Computed values

monoclinic hafnium dioxide (space group P21/c, no. 14), defect pair of tungsten incorporated on the hafnium sublattice and lutetium incorporated on the hafnium sublattice, charge 0, spin 1/2, about C1 symmetry, nucleus: Lu with 7 O at 2.14 to 2.33 Å, part of the defect, 3.3 Å from the atom with the most spin by HSE06 hybrid DFT (remark: the isotropic part lacks core polarization) -> smallest-magnitude principal ¹⁷⁵Lu hyperfine value 28.2 MHz, principal ¹⁷⁵Lu hyperfine value (middle in size) 29.0 MHz, principal ¹⁷⁵Lu hyperfine value (largest in size) 33.2 MHz